Calculated properties

orthorhombic Sb$_{2}$Te$_{3}$ (Pnma, #62), sheet, 1 monolayer; MACE-MPA-0+D3(BJ) (machine-learned potential); cleaving energy: 0.51 J/m^2
trigonal PtS$_{2}$ (P-3m1, #164), sheet, 1 monolayer; LDA (remark: doubtful); hole effective mass m$_{h}$* harmonically averaged over directions: 0.768 m₀
orthorhombic SnSi$_{2}$Ge$_{3}$ (Imm2, #44), (010)-oriented surface, 12.1 Å layer with hydrogen surface passivation; PBEsol; computed E$_{gap}$: 0.54 eV
Mg3ZnSe3S (P4/mmm); SevenNet-l3i5 (machine-learned potential); bulk modulus B: 69 GPa
monoclinic In$_{5}$GaAs$_{5}$P (Pm, #6); MACE-MPA-0+D3(BJ) (machine-learned potential); V/N: 27.2 Å³ per atom
trigonal In$_{2}$GaSb$_{3}$ (P3m1, #156); PBE+D3(BJ) (remark: doubtful); density of states N(E) averaged over approximately E$_{F}$ ± 0.4 eV: 0.052 states/eV per atom
rhombohedral FePO$_{3}$ (R3m, #160), neutral v$_{Fe}$, relative to the pure elements, supercell of 40 atoms; PBEsol; defect formation enthalpy ΔH$_{f}$: 2.37 eV
Li$_{3}$Bi, (0001) film, roughly 8 Å in thickness, outermost Li sites occupied by Ag; PBE; mean nearest-neighbour distance: 2.673 Å; height difference Δz between the highest and lowest atoms: 6.335 Å; nearest-neighbour distance from a substitution site to the rest of the slab: 2.524 Å